When a free-standing (001) slab of polar orthorhombic (Pca21) ZrO2 with 6 cation layers (polar axis c, 1×2 cell, with 2 × (OH⁻ added on the positive face and H⁺ added on the negative face), doped with 2 Nd for Zr and 1 O vacancy per 53 Å² cell, dopants in the outermost cation layer at the polarization's negative face) is calculated with PBEsol on r²SCAN+rVV10 geometries (remark: the same calculation in r2SCAN+rVV10 missed its lab check; includes a rearrangement of a face with the dopants in the middle), the E_seg relative to the middle of the film (negative means favorable) is -0.439 eV per Nd.